DFT results

crystal, space group, system, theory, remark, result
In4SSe, C2/m, -, rVV10, -, volume 28.7 Å³/atom
trigonal NbTa3CN3, No. 156, -, DFT-PBEsol, -, elastic constant C33 835.3 GPa; elastic constant C44 205.0 GPa; Poisson's ratio (Hill average) 0.229; longitudinal speed of sound in a polycrystal 6.938 km/s; transverse speed of sound in a polycrystal 4.113 km/s; elastic Debye temperature 613.9 K
monoclinic CaIn2S3O, No. 8, in the CaBi2S3O lattice, DFT (r2SCAN), -, lowest optical phonon at the zone centre (negative if imaginary) -74.04 cm⁻¹
monoclinic CsKAg2ZrS4, No. 3, ε_biax = +2.4% in the (010) plane, PET-OMat-S (machine-learned potential), -, "energy relative to the unstrained cell 4.531 meV/atom; mean in-plane stress, positive in tension 0.996 GPa"
monoclinic SiSn, No. 8, at p = 3 GPa, GFN1-xTB (tight binding), without LO-TO splitting, highest zone-center phonon frequency 511 cm-1
trigonal Hf2SSe2Te, No. 156, -, r2SCAN+SOC, -, density of states within about 0.2 eV of the Fermi level 0.146 states/eV per atom
Au2HgGeS2Te2, Fmm2, -, DFT-PBEsol, -, volume 26.4 Å³/atom
orthorhombic intermetallic Fe2Pd4CuPt, No. 65, -, hybrid DFT (HSE06), -, formation energy -0.34 eV/atom
cubic intermetallic ZnPd2Cu, No. 225, -, HISS+SOC, -, computed band gap 0.00 eV
MoNbCu3Al3, P4mm, -, DFT-PBEsol, -, bulk modulus 152 GPa
tetragonal NbZrGe2As2, No. 99, -, DFT-PBEsol, without LO-TO splitting, highest zone-center phonon frequency 263 cm-1
rhombohedral AgInSe2 (silver indium selenide), No. 166, ε_biax = -0.75% in the (11-20) plane, TM, -, density of states within about 0.2 eV of the Fermi level 0.254 states/eV per atom; mean Fermi velocity 3.664 10⁵ m/s